Compound, System, Method, Remark, Quadrupole coupling C_Q of ¹⁷O [MHz], Field-gradient asymmetry η
amorphous InGaZnO₄ (a-InGaZnO₄), "O atom (bonded to 1 In, 1 Ga and 2 Zn; 3.50 Å from the defect) at interstitial H (charge -1; as a hydroxyl; nearest metals Ga at 2.4 Å, Ga at 2.5 Å, Zn at 2.8 Å, Ga at 2.9 Å and Ga at 3.1 Å)", r²SCAN, "such values missed their lab check; a learned potential made the glass; metals trap two of the electrons, and in HSE06 such forms are almost never as stable as charge +1", -2.84, 0.78